First-principles data

triclinic Na$_{2}$YAuI$_{5}$Br (P1); LDA; calculated smallest direct gap 2.304 eV
monoclinic ScSeF (C2/m); rVV10; calculated smallest direct gap 1.611 eV
SnSi3 (Pmmn), -2.25% biaxial strain in the (010) plane; OFR2 (remark: doubtful: the gap is so narrow that the bands may be crossed or inverted); calculated smallest direct gap 0.204 eV
tetragonal Cu$_{2}$AlBSe$_{4}$ (I-4), -1.5% uniaxial strain parallel to [001]; evGW0@PBEsol; calculated smallest direct gap 2.352 eV
chalcopyrite CuAlTe$_{2}$, ε$_{biax}$ = +1.5% in the (100) plane; r2SCAN0; calculated smallest direct gap 3.126 eV; energy relative to the unstrained cell 2.702 meV/atom; mean in-plane stress, positive in tension 1.075 GPa; vs experiment: unstrained CuAlTe2 (I-42d): band gap 2.06 eV (approximate)
tetragonal Zn$_{2}$PBr (I-42d); RS-DDH; calculated smallest direct gap 3.049 eV
Cd3Hg2S4Te (Imm2), +3% biaxial strain in the (100) plane; HISS+SOC; calculated smallest direct gap 0.651 eV; energy relative to the unstrained cell 14.07 meV/atom; mean in-plane stress, positive in tension 2.849 GPa
cubic V$_{4}$Co$_{4}$SiGe$_{3}$ (P-43m), under 16 GPa; revM11; calculated smallest direct gap 6.574 eV